crystal & symmetry & system & theory & result \\
\hline
Au$_3$Sc$_2$Y & No. 123 & - & DFT-LDA & DOS near E$_F$ (about ±0.2 eV) 0.721 states/eV per atom \\
V$_2$NbScP$_2$ & No. 107 & - & DFT-LDA & DOS near E$_F$ (about ±0.2 eV) 0.634 states/eV per atom \\
CuRhTe$_4$ & No. 10 & at 2 GPa & HSE06 hybrid DFT & DOS near E$_F$ (about ±0.2 eV) 0.251 states/eV per atom \\
SnCdCu$_2$S$_2$Te$_2$ & No. 42 & - & DFT (PBEsol) & DOS near E$_F$ (about ±0.2 eV) 0.086 states/eV per atom; G$_H$ 20.81 GPa; modulus of elasticity (Hill average) 56.00 GPa; Poisson's ratio (Voigt–Reuss–Hill average) 0.345; polycrystalline P-wave velocity 3.942 km/s; transverse elastic wave velocity in the polycrystal 1.915 km/s \\